{"formula": "TiYSbO6", "sg": "P312", "xc": "r2SCANh", "high-frequency dielectric constant ε_∞": 4.07, "min. optical phonon freq. (Γ point) [cm-1]": 116, "highest zone-centre vibrational frequency including the LO shift [cm-1]": 750}
{"formula": "CaAl2O4 (calcium monoaluminate)", "sg": "P21", "xc": "r2SCAN", "high-frequency dielectric constant ε_∞": 2.79}
{"formula": "Au2BaGeSe4", "sg": "C2221", "xc": "r2SCAN", "high-frequency dielectric constant ε_∞": 8.01}
{"formula": "CaSnO3 (calcium tin oxide)", "sg": "Pnma", "xc": "r2SCANh", "high-frequency dielectric constant ε_∞": 3.75, "min. optical phonon freq. (Γ point) [cm-1]": 105, "highest zone-centre vibrational frequency including the LO shift [cm-1]": 746}
{"formula": "AsIO5", "sg": "Cc", "xc": "HSE06", "high-frequency dielectric constant ε_∞": 3.62, "min. optical phonon freq. (Γ point) [cm-1]": 70, "highest zone-centre vibrational frequency including the LO shift [cm-1]": 957}
{"formula": "B3 magnesia", "xc": "r2SCAN", "high-frequency dielectric constant ε_∞": 2.85, "min. optical phonon freq. (Γ point) [cm-1]": 512, "highest zone-centre vibrational frequency including the LO shift [cm-1]": 717, "experimental value": "MgO (phase not stated): electronic permittivity = 2.95 (square of refractive index, labelled sodium D line)"}
{"formula": "melilite-type Be2Er2SiO7", "xc": "r2SCANh", "high-frequency dielectric constant ε_∞": 3.29, "min. optical phonon freq. (Γ point) [cm-1]": 87, "highest zone-centre vibrational frequency including the LO shift [cm-1]": 1125}
{"formula": "chalcopyrite copper aluminium diselenide", "xc": "B3LYP", "high-frequency dielectric constant ε_∞": 6.17, "min. optical phonon freq. (Γ point) [cm-1]": 66, "highest zone-centre vibrational frequency including the LO shift [cm-1]": 382, "experimental value": "electronic permittivity = 6.3 (chalcopyrite, from refractive index squared)"}
{"formula": "ZrFeSbO6", "sg": "P312", "xc": "HSE06, on the structure from r2SCAN", "high-frequency dielectric constant ε_∞": 4.50}
{"formula": "K2TiO3 (potassium metatitanate)", "sg": "Cmcm", "xc": "HSE06", "high-frequency dielectric constant ε_∞": 2.96, "min. optical phonon freq. (Γ point) [cm-1]": 46, "highest zone-centre vibrational frequency including the LO shift [cm-1]": 876}
{"formula": "alamosite (lead(II) metasilicate)", "xc": "r2SCAN0", "high-frequency dielectric constant ε_∞": 3.40, "min. optical phonon freq. (Γ point) [cm-1]": 28, "highest zone-centre vibrational frequency including the LO shift [cm-1]": 1164}
{"formula": "NiMnO3H", "sg": "Cmc21", "xc": "HSE06, on the structure from r2SCAN", "high-frequency dielectric constant ε_∞": 4.39}
{"formula": "tetragonal dimagnesium titanate", "xc": "r2SCANh", "high-frequency dielectric constant ε_∞": 3.63, "min. optical phonon freq. (Γ point) [cm-1]": 129, "highest zone-centre vibrational frequency including the LO shift [cm-1]": 797}
{"formula": "TiPb2O4", "sg": "P42/mbc", "xc": "r2SCAN", "high-frequency dielectric constant ε_∞": 5.80, "min. optical phonon freq. (Γ point) [cm-1]": -86, "highest zone-centre vibrational frequency including the LO shift [cm-1]": 656}